amorphous In-Ga-O with In:Ga = 1:1, In atom (bonded to 5 O; 3.47 Å from the defect) at an O vacancy (charge +2; the missing O was bonded to 1 In and 2 Ga; nearest metals Ga at 2.3 Å, Ga at 2.3 Å, Ga at 2.6 Å, Ga at 2.8 Å and In at 3.1 Å) | r²SCAN (remark: such values missed their lab check, which had only other elements; a learned potential made the glass) | QCC C_Q for In-115 209 MHz | asymmetry parameter η of the electric field gradient tensor 0.40
amorphous InGaZnO4, In atom (bonded to 6 O; to 5 O without the defect; 3.59 Å from the defect) at interstitial H (charge -1; as H on metal; nearest metals In at 1.8 Å, Zn at 2.0 Å, Ga at 2.9 Å, Ga at 3.0 Å and Ga at 3.2 Å) | r²SCAN (remark: such values missed their lab check, which had only other elements; a learned potential made the glass; usually not the lowest form at this charge; includes a lasting rearrangement of the glass) | QCC C_Q for In-115 -286 MHz | asymmetry parameter η of the electric field gradient tensor 0.56
amorphous oxide with a metal composition of In:Ga:Zn = 10:1:1, In atom (with a share of the trapped electrons; neighbours O at 2.12, 2.19, 2.20, 2.23 and 2.29 Å; nearest metal Zn at 3.06 Å; 2.15 Å from the defect) at an O vacancy (charge 0; the missing O was bonded to 2 In and 1 Ga; nearest metals Ga at 1.8 Å, In at 2.1 Å, In at 2.6 Å, In at 3.1 Å and In at 3.2 Å) | HSE06 on r2SCAN geometries (remark: such values missed their lab check, which had only other elements; a learned potential made the glass; it may ionize in a larger cell) | QCC C_Q for In-115 -169 MHz | asymmetry parameter η of the electric field gradient tensor 0.66
amorphous oxide with a metal composition of In:Ga:Zn = 5:1:3, In atom (bonded to 4 O; 3.60 Å from the defect) at an O vacancy holding one H (charge +1; as H on metal; the missing O was bonded to 1 Ga and 2 Zn; nearest metals Ga at 1.8 Å, Zn at 2.0 Å, Zn at 2.3 Å, Zn at 2.9 Å and Zn at 3.2 Å) | HSE06 on r2SCAN geometries (remark: such values missed their lab check, which had only other elements; a learned potential made the glass) | QCC C_Q for In-115 -315 MHz
amorphous oxide with a metal composition of In:Ga:Zn = 3:1:2, In atom (bonded to 5 O at 2.06 to 2.24 Å), melt-quench model no. 3, without defects | r²SCAN (remark: such values missed their lab check, which had only other elements; a learned potential made the glass) | QCC C_Q for In-115 269 MHz | asymmetry parameter η of the electric field gradient tensor 0.76
amorphous In-Zn-O with In:Zn = 1:2, In atom (bonded to 5 O; 2.23 Å from the defect) at an O vacancy (charge +2; the missing O was bonded to 2 In and 2 Zn; nearest metals In at 2.2 Å, Zn at 2.3 Å, Zn at 2.4 Å, In at 2.6 Å and Zn at 3.4 Å) | LAK on r2SCAN geometries (remark: such values missed their lab check, which had only other elements; a learned potential made the glass; includes a lasting rearrangement of the glass) | QCC C_Q for In-115 -184 MHz
amorphous In-Zn-O with In:Zn = 1:1, In atom (bonded to 5 O and 1 H; to 5 O without the defect; 1.98 Å from the defect) at an O vacancy holding two H (charge 0; as two H on metals; the missing O was bonded to 3 In and 1 Zn; nearest metals Zn at 1.9 Å, In at 2.1 Å, In at 2.2 Å, In at 2.7 Å and Zn at 3.2 Å) | HSE06 on r2SCAN geometries (remark: such values missed their lab check, which had only other elements; a learned potential made the glass) | QCC C_Q for In-115 248 MHz
amorphous In-Ga-O with In:Ga = 3:1, In atom (bonded to 6 O at 2.12 to 2.32 Å), melt-quench model no. 2, without defects | LAK on r2SCAN geometries (remark: such values missed their lab check, which had only other elements; a learned potential made the glass) | QCC C_Q for In-115 -194 MHz
amorphous oxide with a metal composition of In:Ga:Zn = 4:2:3, In atom (neighbours O at 2.05, 2.05, 2.06 and 2.16 Å; nearest metal Zn at 3.24 Å; 3.5 Å from the defect) at an O vacancy (charge +2; the missing O was bonded to 2 In, 1 Ga and 1 Zn; nearest metals Zn at 2.0 Å, In at 2.2 Å, Ga at 2.3 Å, In at 2.6 Å and Zn at 3.1 Å) | r²SCAN (remark: such values missed their lab check, which had only other elements; a learned potential made the glass; the sign means little, as η is near 1) | QCC C_Q for In-115 -198 MHz | asymmetry parameter η of the electric field gradient tensor 0.95
amorphous In-Ga-O with In:Ga = 2:1, In atom (bonded to 6 O; to 7 O without the defect; 2.67 Å from the defect) at interstitial H (charge +1; as a hydroxyl; nearest metals Ga at 2.3 Å, Ga at 2.5 Å, In at 2.7 Å, In at 3.1 Å and In at 3.3 Å) | r²SCAN (remark: such values missed their lab check, which had only other elements; a learned potential made the glass; includes a lasting rearrangement of the glass) | QCC C_Q for In-115 -202 MHz | asymmetry parameter η of the electric field gradient tensor 0.34
In₂O₃ in the amorphous state, In atom (bonded to 5 O at 2.09 to 2.16 Å), melt-quench model no. 1, without defects | r²SCAN (remark: such values missed their lab check, which had only other elements; a learned potential made the glass) | QCC C_Q for In-115 195 MHz | asymmetry parameter η of the electric field gradient tensor 0.40
amorphous In-Zn oxide (In:Zn = 1:5), In atom (neighbours O at 2.12, 2.17, 2.20 and 2.33 Å; H at 1.73 Å; nearest metal Zn at 3.02 Å; 1.73 Å from the defect) at an O vacancy holding one H (charge -1; as H on metal; the missing O was bonded to 3 In; nearest metals In at 2.1 Å, In at 2.1 Å, In at 2.3 Å, In at 3.5 Å and Zn at 3.5 Å) | r²SCAN (remark: such values missed their lab check, which had only other elements; a learned potential made the glass; it may ionize in a larger cell; metals trap two of the electrons, and in HSE06 such forms are almost never as stable as charge +1) | QCC C_Q for In-115 -337 MHz | asymmetry parameter η of the electric field gradient tensor 0.85
amorphous oxide with a metal composition of In:Ga:Zn = 2:2:1, In atom (bonded to 6 O at 2.06 to 2.43 Å), melt-quench model no. 6, without defects | r2SCAN with semicore states (remark: such values missed their lab check, which had only other elements; a learned potential made the glass) | QCC C_Q for In-115 -285 MHz
amorphous In-Ga-Zn oxide (In:Ga:Zn = 1:1:2), In atom (bonded to 6 O; 3.49 Å from the defect) at an O vacancy (charge +2; the missing O was bonded to 2 Ga and 1 Zn; nearest metals Ga at 1.7 Å, Zn at 1.9 Å, Ga at 1.9 Å, Zn at 3.3 Å and In at 3.3 Å) | r²SCAN (remark: such values missed their lab check, which had only other elements; a learned potential made the glass; the structure isn't a minimum in HSE06; includes a lasting rearrangement of the glass) | QCC C_Q for In-115 134 MHz | asymmetry parameter η of the electric field gradient tensor 0.31
amorphous oxide with a metal composition of In:Ga:Zn = 1:2:1, In atom (bonded to 6 O; 3.93 Å from the defect) at interstitial H (charge -1; as H on metal; nearest metals In at 1.8 Å, Ga at 2.2 Å, Ga at 2.7 Å, Zn at 3.1 Å and In at 3.1 Å) | r²SCAN (remark: such values missed their lab check, which had only other elements; a learned potential made the glass; usually not the lowest form at this charge) | QCC C_Q for In-115 226 MHz | asymmetry parameter η of the electric field gradient tensor 0.30
amorphous oxide with a metal composition of In:Ga:Zn = 4:1:1, In atom (bonded to 5 O and 1 H; to 6 O without the defect; 2.32 Å from the defect) at an O vacancy holding one H (charge +1; as H on metal; the missing O was bonded to 2 In and 2 Ga; nearest metals Ga at 1.8 Å, Ga at 2.0 Å, In at 2.3 Å, In at 2.4 Å and Ga at 3.4 Å) | HSE06 on r2SCAN geometries (remark: such values missed their lab check, which had only other elements; a learned potential made the glass) | QCC C_Q for In-115 134 MHz
amorphous In-Zn-O with In:Zn = 1:3, In atom (bonded to 6 O at 2.09 to 2.58 Å), melt-quench model no. 1, without defects | HSE06 on r2SCAN geometries (remark: such values missed their lab check, which had only other elements; a learned potential made the glass) | QCC C_Q for In-115 276 MHz
amorphous In-Zn-O with In:Zn = 5:1, In atom (bonded to 5 O at 2.08 to 2.28 Å) (the lower in coupling of 2 such), melt-quench model no. 1, without defects | HSE06 on r2SCAN geometries (remark: such values missed their lab check, which had only other elements; a learned potential made the glass) | QCC C_Q for In-115 -281 MHz
amorphous oxide with a metal composition of In:Ga:Zn = 2:1:1, In atom (bonded to 6 O at 2.09 to 2.29 Å), melt-quench model no. 3, without defects | LAK on r2SCAN geometries (remark: such values missed their lab check, which had only other elements; a learned potential made the glass) | QCC C_Q for In-115 -94 MHz
amorphous oxide with a metal composition of In:Ga:Zn = 1:1:4, In atom (bonded to 5 O at 2.12 to 2.20 Å), melt-quench model no. 1, without defects | LAK on r2SCAN geometries (remark: such values missed their lab check, which had only other elements; a learned potential made the glass) | QCC C_Q for In-115 206 MHz
amorphous oxide with a metal composition of In:Ga:Zn = 3:2:1, In atom (with a share of the trapped electrons; neighbours O at 2.27, 2.28, 2.51 and 2.64 Å; nearest metal In at 2.96 Å; 1.62 Å from the defect) at an O vacancy (charge 0; the missing O was bonded to 2 In and 1 Zn; nearest metals In at 1.6 Å, In at 2.3 Å, Ga at 2.8 Å, Zn at 2.9 Å and Ga at 3.4 Å) | HSE06 on r2SCAN geometries (remark: such values missed their lab check, which had only other elements; a learned potential made the glass) | QCC C_Q for In-115 246 MHz | asymmetry parameter η of the electric field gradient tensor 0.44
amorphous oxide with a metal composition of In:Ga:Zn = 1:4:1, In atom (bonded to 5 O; 4.00 Å from the defect) at an O vacancy holding one H (charge +1; as H on metal; the missing O was bonded to 3 Ga; nearest metals Ga at 1.8 Å, Ga at 2.0 Å, Ga at 2.1 Å, Ga at 2.8 Å and Ga at 3.4 Å) | LAK on r2SCAN geometries (remark: such values missed their lab check, which had only other elements; a learned potential made the glass) | QCC C_Q for In-115 -275 MHz